Calculated properties

Formula  Symmetry  Case  Theory  Remark  Result
Ni_i in amorphous Si$_4$O$_5$N$_2$  -  charge state q = +1, electron chemical potential at midgap, average over the cells' most stable sites  PBEsol on r²SCAN geometries  not checked against measurements; a learned potential made the glass  solution energy with bulk nickel as the reference state 2.27 eV; insertion energy relative to an isolated Ni atom -3.19 eV
TaN  P-62m  Pt on Ta's site, the lowest of the inequivalent sites  PBEsol on r²SCAN geometries  not checked against measurements; may not be converged with the cell's size  solution energy of Pt relative to bulk Pt and bulk Ta 4.05 eV
Ir_i in amorphous CaMgSi$_2$O$_6$  -  charge state q = +1, electron chemical potential at midgap, average over the cells' most stable sites  DD-PBE0 on r²SCAN geometries  not checked against measurements; a learned potential made the glass  insertion energy relative to an isolated Ir atom -3.13 eV
an extra Zr atom in hydrogenated amorphous silicon carbonitride (SiCN:H) with 39% H  -  charge +1, Fermi level at mid-gap, mean over cells' lowest sites  r²SCAN  not checked against measurements; the glass is a bond-switching model  solution energy with bulk zirconium as the reference state 0.86 eV; insertion energy relative to an isolated Zr atom -4.81 eV
LaAlO$_3$ in the amorphous state  -  one Kr atom, guest in the most stable position of one cell, its centre 2.18 Å from the nearest atom of the empty glass, nearest guest–host pair Kr–O at 2.83 Å  rev-vdW-DF2 on r²SCAN+rVV10 geometries  not checked against measurements; a learned potential made the glass; bonds of the glass change; the energy may include a settling of the glass  dissolution energy (referenced to the free gas, negative if favorable) 1.67 eV
tantalum metal  Im$\bar{3}$m, #229  vacancy-trapped bromine, Br neighboring 11 Ta, incl. vacancy formation, μ_Br from Br$_2$(g)  PBEsol on rescaled r²SCAN geometries  not checked against measurements  E$_{sol}$ (no ZPE) 1.86 eV; energy of dissolution (r2SCAN ZPVE included) 1.86 eV
pentatitanium trisilicide  P6$_3$/mcm, #193  vanadium dopant on a Si site, rich limits from the elemental reference phases or the onset of spontaneous vacancy formation, neglecting secondary compound phases  RPBE on r²SCAN geometries  not checked against measurements  dissolution energy of V from bulk V (Ti-rich) 0.85 eV; dissolution energy of V from bulk V (Si-rich) 2.85 eV
TiSi2  Cmcm  Fe on Si's site, the lowest of the inequivalent sites, rich limits set by the pure elements or spontaneous vacancies, ignoring other compounds  optB86b-vdW on r²SCAN geometries  not checked against measurements  dissolution energy of Fe from bulk Fe (Ti-rich) -0.22 eV; dissolution energy of Fe from bulk Fe (Si-rich) 0.63 eV
Ti3SiC2  P63/mmc  V on Si's site  RPBE on r²SCAN geometries  not checked against measurements  solution energy of V relative to bulk V and bulk Si 1.56 eV
purple gold  Fm$\bar{3}$m, #225  Hf dopant on an Al site (HfAl)  r²SCAN  not checked against measurements  solution energy of Hf relative to bulk Hf and bulk Al 0.65 eV
extra Ir atom in borophosphosilicate glass at a 3:2:14 ratio of B to P to Si  -  charge state q = +2, electron chemical potential at midgap, average over the cells' most stable sites  r²SCAN  not checked against measurements; the glass is a bond-switching model  solution energy with bulk iridium as the reference state 7.04 eV; insertion energy relative to an isolated Ir atom -0.07 eV
rhodium silicide  Pnma, #62  Cr dopant on a Rh site (CrRh)  r²SCAN  not checked against measurements  solution energy of Cr relative to bulk Cr and bulk Rh 1.55 eV
an extra Rh atom in amorphous MgSiO3  -  charge 0, mean over cells' lowest sites  HSE06 on r²SCAN geometries  not checked against measurements; a learned potential made the glass; the glass settled further in some cells  insertion energy relative to an isolated Rh atom -1.65 eV
tantalum disilicide  P6$_2$22, #180  In dopant on a Ta site (InTa)  optB86b-vdW on r²SCAN geometries  not checked against measurements  solution energy of In relative to bulk In and bulk Ta 4.76 eV
niobium mononitride  P$\bar{6}$m2, #187  Ta dopant on a Nb site (TaNb), rich limits from the elemental reference phases or the onset of spontaneous vacancy formation, neglecting secondary compound phases  PBEsol on r²SCAN geometries  not checked against measurements  dissolution energy of Ta from bulk Ta (Nb-rich) -0.02 eV; dissolution energy of Ta from bulk Ta (N-rich) -2.69 eV
NiSi2  Fm-3m  Nb on Si's site  r²SCAN  not checked against measurements  solution energy of Nb relative to bulk Nb and bulk Si 0.63 eV
Al_i in amorphous As$_2$Se$_3$  -  charge state q = +1, electron chemical potential at midgap, average over the cells' most stable sites  HSE06 on r²SCAN geometries  not checked against measurements; a learned potential made the glass; the guest binds to a flaw of the glass in some cells  insertion energy relative to an isolated Al atom -4.99 eV
zirconium diboride  P6/mmm, #191  Cd dopant on a Zr site (CdZr), rich limits from the elemental reference phases or the onset of spontaneous vacancy formation, neglecting secondary compound phases  PBEsol on r²SCAN geometries  not checked against measurements; may not be converged with the cell's size  dissolution energy of Cd from bulk Cd (Zr-rich) 5.67 eV; dissolution energy of Cd from bulk Cd (B-rich) 2.42 eV
K_i in amorphous Y$_2$Si$_2$O$_7$  -  charge state q = +1, electron chemical potential at midgap, average over the cells' most stable sites  PBEsol on r²SCAN geometries  not checked against measurements; a learned potential made the glass; the glass settled further in some cells  solution energy with bulk potassium as the reference state -1.90 eV; insertion energy relative to an isolated K atom -2.82 eV
Rh_i in amorphous Ge$_2$As$_3$Se$_5$  -  charge state q = +3, electron chemical potential at midgap, average over the cells' most stable sites  r²SCAN+rVV10 on r²SCAN geometries  not checked against measurements; a learned potential made the glass; the guest binds to a flaw of the glass in some cells; the glass settled further in some cells  solution energy with bulk rhodium as the reference state 1.43 eV; insertion energy relative to an isolated Rh atom -4.36 eV
vanadium mononitride  P$\bar{6}$m2, #187  chlorine trapped by the nitrogen vacancy, Cl coordinated by 6 V and 8 N, vacancy formation energy included, Cl referenced to Cl$_2$ gas and removed N to elemental N  RPBE on rescaled r²SCAN geometries  not checked against measurements  E$_{sol}$ (no ZPE) 3.98 eV; energy of dissolution (r2SCAN ZPVE included) 4.05 eV
extra Co atom in amorphous SiOₓ with x = 1.75  -  charge state q = +3, electron chemical potential at midgap, average over the cells' most stable sites  DD-PBE0 on r²SCAN geometries  not checked against measurements; the glass is a bond-switching model; charge or spin leaves the guest in some cells; this method may prefer other sites  insertion energy relative to an isolated Co atom 4.21 eV
Ag_i in amorphous AlN  -  in the 0 charge state, mean over the most stable site of each cell  PBEsol on r²SCAN geometries  not checked against measurements; a learned potential made the glass; the glass settled further in some cells; charge or spin leaves the guest in some cells  solution energy with bulk silver as the reference state 2.09 eV; insertion energy relative to an isolated Ag atom -1.00 eV
iridium dioxide  P4$_2$/mnm, #136  Ag dopant on an Ir site (AgIr), rich limits from the elemental reference phases or the onset of spontaneous vacancy formation, neglecting secondary compound phases  r²SCAN  not checked against measurements  dissolution energy of Ag from bulk Ag (Ir-rich) 3.12 eV; dissolution energy of Ag from bulk Ag (O-rich) 0.26 eV